Simulation summary

Within RPBE//rev-vdW-DF2, the reaction Si3H8* → SiH3SiHSiH3* + H* on Ni/Si-terminated NiSi(111) precovered with 2.6 Si per nm² (1.16 nm² cell) (remark: the reactant is unbound in this method, so this means little) is found to have an E_TS − E_IS, with the adsorbed reactant as initial state of 0.56 eV.

Within rev-vdW-DF2, CH3C(C)CH* → CH3C(C)C* + H* on Ru(0001) (remark: this method missed its lab check) is found to have an E_TS − E_IS, with the adsorbed reactant as initial state of 0.63 eV.

Within RPBE//rev-vdW-DF2, CH2CH* → CH2C* + H* on Mo(321) is found to have an E_TS − E_IS, with the adsorbed reactant as initial state of 0.40 eV.

Within optB88-vdW//rev-vdW-DF2, the reaction Mo(N(CH3)2)(NH)* → Mo(N(CH3)2)N* + H* on Mo/N-terminated β-Mo2N(001) (remark: the same calculation in rev-vdW-DF2 missed its lab check) is found to have an E_TS − E_IS, with the adsorbed reactant as initial state of 1.28 eV.